Simulation summary

Fe4AsPCl2 in P4mm, (001) plane strained biaxially by +2% / PBE+D3(BJ) / net spin moment 1.1 μB per atom
AgCr8O13 in R-3 / PBE+U / net spin moment 1.0 μB per atom
RhNi2Cu in Cmmm / rSCAN (remark: doubtful) / net spin moment 0.4 μB per atom
WFe3O6 in P-1 / PBE+U / net spin moment 0.0 μB per atom
cubic perovskite KMnF3 in Pm-3m, spins ferromagnetic / r2SCAN / net spin moment 1.0 μB per atom
MnCrSr2O5 in Ima2 / PBE+U / net spin moment 0.8 μB per atom
bcc Fe, relaxed from bcc / PBE / net spin moment 2.2 μB per atom [experimental value: saturation moment per atom = 2.22 μB (ground state)]
YSm in P6_3/mmc / LDA (remark: not the ground state) / net spin moment 3.4 μB per atom